First-principles data

Within r²SCAN, Mg3NiPd2 (space group P-3m1) is found to have a mean Bader charge on magnesium atoms of 1.58 e, a mean Bader charge on nickel atoms of -1.22 e and a mean Bader charge on palladium atoms of -1.76 e.